We ran PBE0@PBE on AlGa3B2P6 [#8] and found that its calculated bandgap is 2.22 eV.
When the (11-20) surface of CaZn2As2 (calcium zinc arsenide) [#164] (8.4-Å-thick slab) is calculated with HSE06@PBE, the calculated bandgap is 1.54 eV.
When GeMg2Se3 [P-3m1] is calculated with HSE, the calculated bandgap is 1.50 eV.
When HfVN2 (hafnium vanadium nitride) [#59] is calculated with r²SCAN, the calculated bandgap is 0.00 eV.
When the zinc-blende cadmium(II) selenide(110) surface [#216] (8.7-Å-thick slab) is calculated with HSE06@PBE, the calculated bandgap is 2.10 eV. In the lab, bulk CdSe (sphalerite, F-43m) shows a band gap of 1.7 eV (300 K, direct).
When the (010) surface of Nb-W compound NbW [#65] (9.0-Å-thick slab) is calculated with LDA, the calculated bandgap is 0.00 eV.
We ran r²SCAN on the (10-10) surface of Hf-Re compound HfRe2 [#194] (4.5-Å-thick slab) and found that its calculated bandgap is 0.00 eV. Measurements on bulk HfRe2 (C14, P63/mmc) find a band gap of 0 eV (a metal, no gap).
When the (010) surface of SiO2 (silicon(IV) oxide) [#9] (4.4-Å-thick slab) is calculated with HSE06@PBE, the calculated bandgap is 7.32 eV. In the lab, bulk SiO2 (phase not stated) shows a band gap of 9.0 eV (300 K).